Simulation summary

According to r²SCAN, Sr2AgSn3 (Cm) has a σ_abs/V for a small spherical nanoparticle in water at λ = 400–700 nm of 14 μm²/μm³ and a σ_abs/V for a small spherical nanoparticle in water at λ = 700–1350 nm of 4.9 μm²/μm³.